Simulation summary

rutile SnO2 in P42/mnm, N on O's site next to Zn on Sn's site, charge -2, spin 1/2, about C2v symmetry, nucleus: Sn with 6 O at 2.02 to 2.07 Å, 4.72 Å from the atom with the most spin by DD-PBE0 on HSE06 geometries (remark: the isotropic part lacks core polarization) => isotropic ¹¹⁹Sn hyperfine coupling a 41.2 MHz, axial ¹¹⁹Sn hyperfine coupling b (A∥ = a + 2b) 0.85 MHz